Calculated properties

| formula | space group | method | remark | formation enthalpy [eV/atom] |
|---|---|---|---|---|
| Ge3ZnS3Se | R3m | BEEF-vdW | doubtful: it includes the strain energy of another functional's geometry | -0.3 |